formula & system & theory & remark & minimum energy thermochemically required for the reaction at 0 K [eV] \\
\hline
the gas-phase dissociative ionization e⁻ + TiCl3(OtBu) → TiCl2(OtBu)⁺ + Cl + 2 e⁻ & - & PBE0-D3(BJ)//ωB97X-D3(BJ) & not checked against measurements & 11.85 \\
electron-attachment-induced fragmentation of vapor-phase PtCl₂(CO) into PtCl(CO)⁻ and neutral Cl & - & B2GP-PLYP-D3(BJ)//ωB97X-D3(BJ) & not checked against measurements & -1.28 \\
gas-phase dissociative electron attachment e⁻ + SiBr(NMe2)2 → SiBr(NMe2)⁻ + NMe2 & - & PBE0-D3(BJ)//ωB97X-D3(BJ) & not checked against measurements & 1.48 \\
gas-phase dissociative electron attachment e⁻ + AlCl2(NMe2) → AlCl2 + NMe2⁻ & - & PBE0-D3(BJ)//ωB97X-D3(BJ) & not checked against measurements & 3.38 \\
reaction AlFBr(g) + e⁻ → AlBr⁺(g) + F(g) + 2e⁻ & - & ωB97M-V//ωB97X-D3(BJ) & not checked against measurements & 13.55 \\
gas-phase DI process e⁻ + MoCl(NH$_{2}$) → 2e⁻ + MoCl⁺ + NH$_{2}$ & - & B2GP-PLYP-D3(BJ)//ωB97X-D3(BJ) & not checked against measurements & 11.46 \\
gas-phase DI process e⁻ + MoO$_{2}$Cl(NH$_{2}$) → 2e⁻ + MoO$_{2}$Cl⁺ + NH$_{2}$ & - & ωB97M-V//ωB97X-D3(BJ) & not checked against measurements & 13.29 \\
gas-phase dissociative ionization e⁻ + Bi(OMe) → Bi⁺ + OCH3 + 2 e⁻ & - & PBE0-D3(BJ)//ωB97X-D3(BJ) & not checked against measurements; an atom's spin-orbit lowering may be too small & 9.45 \\
Cl-loss channel forming WHCl$_{2}$⁻ in DEA to gaseous WHCl$_{3}$ & - & PBE0-D3(BJ)//ωB97X-D3(BJ) & not checked against measurements & 2.51 \\
gas-phase dissociative electron attachment e⁻ + HfH(NMe2)3 → HfH(NMe2)2⁻ + NMe2 & - & B2GP-PLYP-D3(BJ)//ωB97X-D3(BJ) & not checked against measurements & 4.31 \\
gas-phase dissociative ionization e⁻ + AlMe(NH2)2 → Al(NH2)2⁺ + CH3 + 2 e⁻ & - & PBE0-D3(BJ)//ωB97X-D3(BJ) & not checked against measurements & 10.20 \\
gas-phase dissociative electron attachment e⁻ + MoCp2(OMe) → MoCp2⁻ + OCH3 & - & ωB97M-V//ωB97X-D3(BJ) & not checked against measurements & 2.19 \\
gas-phase dissociative ionization e⁻ + Ni(MeCp)2 → Ni(MeCp) + MeCp⁺ + 2 e⁻ & - & PBE0-D3(BJ)//ωB97X-D3(BJ) & not checked against measurements; a ground state's spin is unsure & 11.40 \\
gas-phase dissociative electron attachment e⁻ + ZnMe(CH2Ph) → ZnMe⁻ + CH2Ph & - & PBE0-D3(BJ)//ωB97X-D3(BJ) & not checked against measurements & 1.74 \\
the gas-phase dissociative ionization e⁻ + GaMe2(OH2) → GaMe2⁺ + H2O + 2 e⁻ & - & B2GP-PLYP-D3(BJ)//ωB97X-D3(BJ) & not checked against measurements & 6.16 \\
reaction GaH$_{2}$(NH$_{3}$)(g) + e⁻ → GaH(NH$_{3}$)⁺(g) + H(g) + 2e⁻ & - & CCSD(T)//ωB97X-D3(BJ) & not checked against measurements & 9.02 \\
the gas-phase dissociative electron attachment e⁻ + SnH3(NHtBu) → SnH3⁻ + NHtBu & - & r²SCAN-D4//ωB97X-D3(BJ) & not checked against measurements & 0.77 \\
gas-phase dissociative electron attachment e⁻ + Ga(EtCp)Me2 → GaMe2⁻ + EtCp & - & r²SCAN-D4//ωB97X-D3(BJ) & not checked against measurements & 1.88 \\
gas-phase dissociative ionization e⁻ + MoO2Cl(OiPr) → MoO2(OiPr)⁺ + Cl + 2 e⁻ & - & PBE0-D3(BJ)//ωB97X-D3(BJ) & not checked against measurements & 12.69 \\
the gas-phase dissociative electron attachment e⁻ + CHClBr2 → CHClBr + Br⁻ & - & B2GP-PLYP-D3(BJ)//ωB97X-D3(BJ) & not checked against measurements & -0.76 \\
gas-phase dissociative ionization e⁻ + BMe2(OiPr) → BMe(OiPr)⁺ + CH3 + 2 e⁻ & - & PBE0-D3(BJ)//ωB97X-D3(BJ) & not checked against measurements & 9.73 \\
gas-phase ion-pair formation e⁻ + SbMe2(NHMe) → SbMe2⁻ + NHMe⁺ (rearranged) + e⁻ & - & PBE0-D3(BJ)//ωB97X-D3(BJ) & not checked against measurements & 7.70 \\
gas-phase dissociative electron attachment e⁻ + SnMe2(NMe2) → SnMe(NMe2) + CH3⁻ & - & PBE0-D3(BJ)//ωB97X-D3(BJ) & not checked against measurements & 1.33 \\
gas-phase reaction e + C$_{6}$F$_{12}$O → C$_{2}$F$_{5}$⁺ + (CF$_{3}$)$_{2}$CFCO + 2e & parent molecule: perfluoro(2-methyl-3-pentanone) & B2GP-PLYP-D3(BJ)//ωB97X-D3(BJ) & this method's mean absolute error is over its lab check's limit & 12.45 \\